Computed values

| formula | symmetry | method | spread of the onset of absorption between polarisations [eV] | electronic permittivity by independent particles | limiting solar efficiency of a film 500 nm thick [%] | absorption coefficient at 589 nm [per μm] |
|---|---|---|---|---|---|---|
| KGaSe2 | #119 | r²SCAN with independent particles and HSE06's gap | 0.57 | 5.40 | 10.3 | 0.00 |